Simulation summary

| crystal | space group | system | functional | remark | surface energy [J/m²] |
|---|---|---|---|---|---|
| L12 Pt3Sn | Pm-3m | (111) surface | DFT (r2SCAN) | - | 1.37 |
| dysprosium oxide(01-12) surface | P-3m1, trigonal | - | DFT (r2SCAN) | - | 1.23 |
| calcium copper oxide (CaCu2O4) | I41/a, tetragonal | (101) facet | r²SCAN+U+rVV10 | may be polar | 1.81 |
| La3Pd3Bi4 intermetallic | I-43d, cubic | (211) facet | r²SCAN+rVV10 | - | 1.03 |
| SrCa(CO3)2(102) surface | Pmc21, orthorhombic | - | DFT (r2SCAN) | may be polar | 0.69 |
| ZnGaAl2SiN5(001) surface | P21, monoclinic | - | DFT (r2SCAN) | - | 2.07 |
| double perovskite Ba2MgMoO6(100) surface | - | - | r²SCAN+U | - | 1.17 |
| zinc silicate(01-12) surface | R-3, rhombohedral | - | DFT (r2SCAN) | - | 1.34 |
| Ba2GaSnTaON2 | P4/nmm | (001) surface | DFT (r2SCAN) | - | 0.34 |
| lithium strontium gold oxide (LiSr10Au3O15) | Cm, monoclinic | (010) facet | r²SCAN+rVV10 | - | 0.83 |
| sodium calcium manganese oxide (NaCa3Mn6O16) | Cm, monoclinic | (11-1) facet | DFT (r2SCAN) | - | 0.94 |
| ZrAuZn intermetallic | P63/mmc, hexagonal | (11-24) facet | DFT (r2SCAN) | - | 1.54 |
| HgAl4 | P21/m | (001) surface | DFT (r2SCAN) | - | 0.31 |
| TiW2Au intermetallic | P42/mmc, tetragonal | (001) facet | DFT (r2SCAN) | - | 2.47 |
| InGaN2 | Pna21 | (110) surface | DFT (r2SCAN) | - | 1.70 |
| niobium selenide (Nb5Se4) | I4/m, tetragonal | (120) facet | DFT (r2SCAN) | perhaps lowered by a distortion | 0.73 |